r²SCAN gives zinc blende ScN (No. 216) a median photon energy of the optical transitions of 6.101 eV.
r²SCAN gives Zn3CdSe4 (No. 38) a median photon energy of the optical transitions of 5.654 eV and an energy of mixing ΔE_mix (reference states: ZnSe and CdSe, both in space group P42/mnm) of 16.05 meV/atom.
GGA-PBEsol predicts that pyrochlore Lu2Sn2O7 has a median photon energy of the optical transitions of 8.535 eV.
HSE06+D3 predicts that Hf2TiPtS8 (No. 10) has a median photon energy of the optical transitions of 4.526 eV.
GGA-PBEsol gives Sr3Al3Ge2NbO14 (P321) a median photon energy of the optical transitions of 9.533 eV.
r²SCAN gives MgHfTiO5 (No. 36) a median photon energy of the optical transitions of 8.110 eV.
r²SCAN+D4 gives Bi2OS2 (No. 129) a median photon energy of the optical transitions of 3.335 eV.
r²SCAN gives FeGe2 (P42/mnm) a median photon energy of the optical transitions of 3.554 eV.
r²SCAN predicts that AgCu2PS4 (No. 31) has a median photon energy of the optical transitions of 5.004 eV.
HSE predicts that ZrMo2O8 (No. 12) has a median photon energy of the optical transitions of 7.747 eV.
DD-RSH-CAM predicts that Sn2ZnO3 (No. 31) has a median photon energy of the optical transitions of 5.449 eV.
LDA predicts that In2Ga2Te3S3 (No. 8) has a median photon energy of the optical transitions of 3.744 eV.
HSE predicts that SnPtS4 (No. 12) has a median photon energy of the optical transitions of 4.370 eV.
r²SCAN predicts that CsNaGeF6 (No. 5) has a median photon energy of the optical transitions of 15.00 eV.
HSE predicts that Ag3TeSeS2F (No. 8) has a median photon energy of the optical transitions of 6.220 eV.
TASK gives a lead-on-germanium substitution (Pb_{Ge}) in Ge3Si3N8 (No. 174) (1 of 6 replaced) a median photon energy of the optical transitions of 10.45 eV.
HSE gives NaCl-type MgSe a median photon energy of the optical transitions of 6.718 eV.
r²SCANh gives ScInW2O8 (No. 164) a median photon energy of the optical transitions of 8.707 eV.
r²SCAN gives TaVO5 (P4/n) a median photon energy of the optical transitions of 5.942 eV.
mBJ gives 2H-SiC (P63mc) a median photon energy of the optical transitions of 8.387 eV.
GW (G0W0@r²SCAN) predicts that SrCaGe4O10 (No. 1) has a median photon energy of the optical transitions of 12.43 eV.
HSE predicts that ZnCuMo2O8 (No. 2) (remark: doubtful: the result may have an error that comes from the set-up or the analysis) has a median photon energy of the optical transitions of 8.054 eV.
r²SCAN predicts that BaLuCuS3 (Cmcm) has a median photon energy of the optical transitions of 6.167 eV.
GGA-PBEsol gives a neutral missing oxygen atom (v_{O}) (next to 1 Ge, 1 Hf and 1 Sn) in HfSn2GeO8 (No. 71) (24-site supercell) a median photon energy of the optical transitions of 7.060 eV.
TASK predicts that ZnAs2 (No. 33) has a median photon energy of the optical transitions of 4.787 eV.
MVS gives In4HfSn2O12 (P1) a median photon energy of the optical transitions of 9.669 eV.
CAM-B3LYP predicts that CsHg2TlTe2Se2 (No. 5) has a median photon energy of the optical transitions of 7.330 eV.
r²SCAN gives TiTeSe4O12 (No. 2) a median photon energy of the optical transitions of 6.375 eV.
GW (G0W0@r²SCAN) predicts that AgLiCdSiSe4 (No. 82) has a median photon energy of the optical transitions of 6.494 eV.
HSE predicts that SrGaTaO5 (No. 15) has a median photon energy of the optical transitions of 10.91 eV.
rev-vdW-DF2 predicts that SnSe (No. 11) has a median photon energy of the optical transitions of 1.983 eV.
rev-vdW-DF2 predicts that As2SSe2 (No. 12) has a median photon energy of the optical transitions of 2.141 eV.